{"compound": "TiTaRh5Pt", "space_group": "Pmm2", "method": "MS-B86bl", "ΔHf [eV per atom]": -0.74}